DFT results

According to r²SCAN, the (100) surface of TmPdAl (Pnma) (ending in Tm over Al) has an isotropic surface stress f (tensile positive) of 1.1 N/m.
At the r²SCAN level, the (103) surface plane of ZrFe2Si2 (zirconium iron silicide) (I4/mmm) (top layer Fe, then Si) shows an isotropic surface stress f (tensile positive) of 0.9 N/m.
According to r²SCAN, a SrTi(PO4)2(001) slab (C2/m) (top layer a half layer of Sr, then O) has an isotropic surface stress f (tensile positive) of -1.0 N/m.
According to r2SCAN+rVV10, the (100) surface of Pr2USe5 (Pnma) (ending in half a plane of Se over U) (remark: 4f levels left out) has an isotropic surface stress f (tensile positive) of -0.1 N/m.
At the r²SCAN level, the (100) surface of SmCrB4 (Pbam) (ending in B over B and SmCrB) shows an isotropic surface stress f (tensile positive) of 1.0 N/m.
According to r²SCAN, the (010) surface of ThP7 (P212121) (ending in P over half a plane of P and 3 P) has an isotropic surface stress f (tensile positive) of 1.1 N/m.
At the r²SCAN level, the (001) surface plane of NbSi (niobium silicide) (Cmcm) (top layer a half layer of NbSi, then NbSi) shows an isotropic surface stress f (tensile positive) of 2.3 N/m.
At the r²SCAN level, the (100) surface of Th2Ge (I4/mcm) (ending in Th over Ge) shows an isotropic surface stress f (tensile positive) of 0.7 N/m.
At the r²SCAN level, a silicon hexaboride(10-14) slab (R-3m) (top layer B, then 2 B) shows an isotropic surface stress f (tensile positive) of -3.9 N/m.
At the r²SCAN level, the (11-22) surface plane of Zr5Pb3Sb (zirconium lead antimonide) (P6_3/mcm) (top layer Pb, then 2 Zr) shows an isotropic surface stress f (tensile positive) of 2.0 N/m.
At the r2SCAN+rVV10 level, the (001) surface plane of TlSn2Br5 (thallium tin bromide) (I4/mcm) (top layer a half layer of Sn2Br, then 2 Br) shows an isotropic surface stress f (tensile positive) of 0.3 N/m.
At the r²SCAN level, the (10-11) surface plane of Gd-Ti-Sn compound GdTi6Sn4 (R-3m) (top layer a half layer of Gd, then TiSn) shows an isotropic surface stress f (tensile positive) of 1.0 N/m.